DFT results

DFT-r2SCAN run on FeN (space group I4/mmm, #139) finished: transverse speed of sound in a polycrystal = 3.340 km/s, elastic Debye temperature = 538.0 K
SevenNet-l3i5 (machine-learned potential) run on Sr3PbCu2O6 (space group P-1, #2), P-1-type order, 44% pairs of dissimilar atoms finished: transverse speed of sound in a polycrystal = 2.633 km/s, elastic Debye temperature = 354.7 K
PET-OMat-S (machine-learned potential) run on Ca3Ni7SiGe (space group R-3m), R-3m order with 100% unlike pairs finished: transverse speed of sound in a polycrystal = 2.932 km/s, elastic Debye temperature = 393.1 K
DFT-PBEsol run on Cr2NiPt5 (space group I4/mmm, #139) finished: transverse speed of sound in a polycrystal = 2.676 km/s, elastic Debye temperature = 370.1 K
DFT-r2SCAN run on In2Al3As4Sb (space group Imm2, #44) finished: transverse speed of sound in a polycrystal = 2.748 km/s, elastic Debye temperature = 306.5 K
DFT-PBEsol run on RuNiAl (space group P3m1) finished: transverse speed of sound in a polycrystal = 3.493 km/s, elastic Debye temperature = 494.0 K
DFT-PBEsol run on Cd3STe2 (space group Imm2) finished: transverse speed of sound in a polycrystal = 1.632 km/s, elastic Debye temperature = 174.5 K
DFT-r2SCAN run on Cu2Cr3NbS8 (space group R-3m, #166) finished: transverse speed of sound in a polycrystal = 3.144 km/s, elastic Debye temperature = 402.7 K
Stillinger-Weber (force field) run on HgZn2Cd2STe4 (space group P1, #1), P1-type order, 56% pairs of dissimilar atoms finished: transverse speed of sound in a polycrystal = 1.883 km/s, elastic Debye temperature = 203.1 K
DFT-r2SCAN run on Na2HfF6 (space group Immm, #71) finished: transverse speed of sound in a polycrystal = 2.507 km/s, elastic Debye temperature = 360.2 K
DFT-PBEsol run on B5PAs2Sb2 (space group I-4m2, #119) finished: transverse speed of sound in a polycrystal = 4.519 km/s, elastic Debye temperature = 602.9 K
DFT-PBEsol run on CuPt-ordered InP0.5As0.5 finished: transverse speed of sound in a polycrystal = 2.363 km/s, elastic Debye temperature = 262.3 K
DFT-PBEsol run on MgTiCdGa (space group Pmmm), on the lattice of MgTiZnGa finished: transverse speed of sound in a polycrystal = 3.226 km/s, elastic Debye temperature = 426.7 K
DFT-r2SCAN run on Ni2Co4Al3 (space group P-3m1) finished: transverse speed of sound in a polycrystal = 3.182 km/s, elastic Debye temperature = 469.1 K
DFT-PBEsol run on Gd3O2F4 (space group I4/mmm) finished: transverse speed of sound in a polycrystal = 2.603 km/s, elastic Debye temperature = 365.1 K
DFT-PBEsol run on TiNi4 (space group R-3m, #166) finished: transverse speed of sound in a polycrystal = 2.861 km/s, elastic Debye temperature = 426.1 K
DFT-PBEsol run on TaMnAl2 (space group P4/mmm, #123) finished: transverse speed of sound in a polycrystal = 3.101 km/s, elastic Debye temperature = 422.4 K
PET-MAD-S 1.6 (machine-learned potential) run on Rb2K2Zn2SiGe (space group Cm, #8), Cm-type order, 67% pairs of dissimilar atoms finished: transverse speed of sound in a polycrystal = 1.579 km/s, elastic Debye temperature = 164.0 K
DFT-r2SCAN run on Al2ZrO5 (space group Cmcm) finished: transverse speed of sound in a polycrystal = 4.295 km/s, elastic Debye temperature = 639.7 K
DFT-r2SCAN run on CuAg (space group P2_1/m, #11) finished: transverse speed of sound in a polycrystal = 1.565 km/s, elastic Debye temperature = 216.9 K
DFT-PBEsol run on MgCd2Zn3Te6 (space group Pmm2) finished: transverse speed of sound in a polycrystal = 1.786 km/s, elastic Debye temperature = 190.1 K
DFT-PBEsol run on Rh4CoAl5 (space group P4/mmm) finished: transverse speed of sound in a polycrystal = 3.814 km/s, elastic Debye temperature = 540.4 K
DFT-PBEsol run on ordered Sn0.5Si2.5N4 (space group I-4, #82) finished: transverse speed of sound in a polycrystal = 5.221 km/s, elastic Debye temperature = 793.5 K
DFT-PBEsol run on CsAgZnSe2 (space group Cmme, #67) finished: transverse speed of sound in a polycrystal = 1.289 km/s, elastic Debye temperature = 141.2 K